First-principles data

HSE06 hybrid DFT run on pyroxene-type BiGaO3, -0.75% biaxial strain parallel to (010) finished: theoretical band gap = 3.1 eV
r2SCAN meta-GGA run on Au1 Ge1 Te4 in C2/m, -1.2% biaxial strain parallel to (010) finished: theoretical band gap = 0.0 eV
M06-HF run on Ca1 Cd2 Sb2 in P-3m1, under 6 GPa pressure finished: theoretical band gap = 5.3 eV
BEEF-vdW run on PtSSe in P3m1, at 2 GPa finished: theoretical band gap = 0.0 eV